r2SCAN+rVV10 predicts that C4H4CdN10 (Pbcn) has an average atomic basin volume of cadmium from Bader analysis of 15.9 Å³, an average atomic basin volume of carbon from Bader analysis of 5.0 Å³, an average atomic basin volume of nitrogen from Bader analysis of 13.9 Å³ and an average atomic basin volume of hydrogen from Bader analysis of 3.2 Å³. r2SCAN+U predicts that Li4Mn3SbP4O16 (P1) has an average atomic basin volume of lithium from Bader analysis of 3.1 Å³, an average atomic basin volume of manganese from Bader analysis of 11.2 Å³, an average atomic basin volume of antimony from Bader analysis of 23.5 Å³, an average atomic basin volume of phosphorus from Bader analysis of 2.8 Å³ and an average atomic basin volume of oxygen from Bader analysis of 15.1 Å³. r2SCAN predicts that MgTi5Zn6 (Immm) has an average atomic basin volume of magnesium from Bader analysis of 5.8 Å³, an average atomic basin volume of titanium from Bader analysis of 12.5 Å³ and an average atomic basin volume of zinc from Bader analysis of 19.8 Å³. r2SCAN predicts that VTi4Ge3 (I4/mcm) has an average atomic basin volume of titanium from Bader analysis of 11.5 Å³, an average atomic basin volume of vanadium from Bader analysis of 12.4 Å³ and an average atomic basin volume of germanium from Bader analysis of 21.6 Å³. r2SCAN+rVV10 gives Bi4Ga4CdS (R3m) an average atomic basin volume of cadmium from Bader analysis of 24.7 Å³, an average atomic basin volume of gallium from Bader analysis of 22.0 Å³, an average atomic basin volume of bismuth from Bader analysis of 39.5 Å³ and an average atomic basin volume of sulfur from Bader analysis of 31.2 Å³. r2SCAN gives Cd2SrBaO2S2 (P3m1) an average atomic basin volume of barium from Bader analysis of 26.2 Å³, an average atomic basin volume of strontium from Bader analysis of 18.9 Å³, an average atomic basin volume of cadmium from Bader analysis of 20.1 Å³, an average atomic basin volume of oxygen from Bader analysis of 18.6 Å³ and an average atomic basin volume of sulfur from Bader analysis of 29.7 Å³. r2SCAN+rVV10 gives Cs5Se3 (I4/m) an average atomic basin volume of cesium from Bader analysis of 38.1 Å³ and an average atomic basin volume of selenium from Bader analysis of 44.7 Å³. r2SCAN gives FrCuF3 (I4/mcm) an average atomic basin volume of francium from Bader analysis of 34.0 Å³, an average atomic basin volume of copper from Bader analysis of 11.0 Å³ and an average atomic basin volume of fluorine from Bader analysis of 14.2 Å³.